Task: estimate the rigid-ion Morse (force field) result for GeSiO4 [P-421m] (+1% biaxial strain in the (001) plane).
Answer: elastic strain energy 2.422 meV per atom and average of the two in-plane principal stresses (tension taken as positive) 4.276 GPa